Simulation summary

Formula & Case & Functional & Remark & ⁷¹Ga quadrupolar coupling constant C_Q [MHz] \\
\hline
underdense amorphous InGaZnO₄ of density 4.75 g/cm³ & Ga atom (bonded to 4 O; 3.55 Å from the defect) at interstitial H (charge -1; as H on metal; nearest metals Ga at 1.5 Å, Ga at 3.6 Å, Ga at 3.6 Å and Zn at 3.9 Å) & HSE06 on r²SCAN geometries & such values missed their lab check; a learned potential made the glass; usually not the lowest form at this charge & 22.1 \\